Computed values

[DFT-r2SCAN] Ru9Zn7Sb8 (space group Fm-3m): incompressibility = 149 GPa
[DFT-r2SCAN] Ti3MoC3 (space group Cmcm): incompressibility = 246 GPa
[r2SCAN+rVV10] RbY2InSe4 (space group P-6m2): incompressibility = 42 GPa
[DFT-r2SCAN] Y5Ru3Ga2 (space group I213): incompressibility = 89 GPa
[DFT-r2SCAN] Mg9Si5 (space group R-3c): incompressibility = 62 GPa
[DFT-r2SCAN] MgP2 (space group P43212): incompressibility = 58 GPa
[DFT-r2SCAN] Zr8Fe2Zn (space group C2/m): incompressibility = 92 GPa
[DFT-r2SCAN] CaYCuAs2 (space group P6_3mc): incompressibility = 72 GPa
[DFT-r2SCAN] Sc4PdAu2Zn (space group R-3m): incompressibility = 108 GPa
[DFT-r2SCAN] La2Pd4AgZn3 (space group P-4m2): incompressibility = 99 GPa
[DFT-r2SCAN] CuTeF6 (space group C2/c): incompressibility = 31 GPa
[DFT-r2SCAN] Y2Zn (space group Pnma): incompressibility = 54 GPa
[DFT-r2SCAN] ScNi4Ga2Al (space group R-3m): incompressibility = 151 GPa
[r2SCAN+rVV10] cesium hexachlorocerate(IV) (Cs2CeCl6) (space group P-3m1): incompressibility = 18 GPa
[DFT-r2SCAN] BaAlRuO6 (space group P312): incompressibility = 92 GPa
[DFT-r2SCAN] Fe2RhPd (space group P4/mmm): incompressibility = 192 GPa